Compound	Symmetry	System	Method	Remark	Conduction-band effective mass [m_0]	measured
4H-GeC	P63mc	-3% uniaxial strain along [0001]	LMBJ	-	0.38	-
Cs₃Au₂I	C2/m, monoclinic	C2/m order	PBEsol	doubtful	1.02	-
ordered CuBS₁.₅Se₀.₅	Pc, monoclinic	-	PBEsol	-	0.43	-
SnPb₃O₆	R3, rhombohedral	-	LDA	-	0.78	-
alpha-B	R-3m	-0.8% uniaxial strain along [11-20]	r2SCAN	doubtful: two programs disagree under PBEsol	0.63	unstrained B (β-rhombohedral, R-3m): electron mass = 4.5 m_e
CsO2Cl	Cmcm	+3% biaxial strain in the (100) plane, other dimensions held	PBEsol	-	0.86	-
C₅H₆N₂O₅	P1̄, triclinic	-	MS1	doubtful	6.54	-
C₁₀H₈FNO₂S	P1̄, triclinic	-	HISS	doubtful	4.44	-
ZnO	-	+1.5% shear strain between [11-20] and [1-100]	r2SCAN	-	0.19	unstrained ZnO (hexagonal, P63mc): electron mass = 0.27 m_e (300 K)
HoCsSe₂	R3̄m, rhombohedral	-	HSE06	-	0.43	-
CsK2Au3Sb2	R-3m	-	OFR2	doubtful	0.29	-
GeH3BCl5NSi	P21/m	at 2 GPa	GLLB-SC	-	2.80	-
ZrP₂O₆H₂	P3̄m1, trigonal	-	LDA	-	0.97	-
alpha-NiMoO₄	C2/m, monoclinic	+2.4% biaxial strain in the (100) plane, other dimensions held	r2SCAN	doubtful	1.95	-
C₂₂F₁₄	P2₁/c, monoclinic	-2% biaxial strain in the (010) plane	r2SCAN+D3(BJ)	-	2.23	-
Sc2Se2S	R3m	-	r2SCAN+rVV10	-	0.71	-
anticotunnite Li₂O	-	+3% biaxial strain in the (100) plane, other dimensions held	GLLB-SC	-	0.79	-
CaCdPH	P6₃mc, hexagonal	+1% biaxial strain in the (0001) plane	TASK	-	0.46	-
C₂H₆S₂	P2₁2₁2₁, orthorhombic	+4.5% shear strain between [100] and [010]	HISS	-	1.38	-
Cs6OSe2	P-3m1	at 1.5 GPa	mBEEF	-	0.52	-
wolframite-type MgWO₄	P2/c, monoclinic	-1.5% uniaxial strain along [010], other dimensions held	SCAN	-	2.44	-
PbHfS₃	R3c, rhombohedral	-0.8% biaxial strain in the (0001) plane	GLLB-SC	-	0.46	-
post-aragonite CaCO₃	-	-	HSE06	doubtful	3.53	-
C₄H₆N₄O₃S₂	P1̄, triclinic	at 3 GPa	N12	-	2.62	-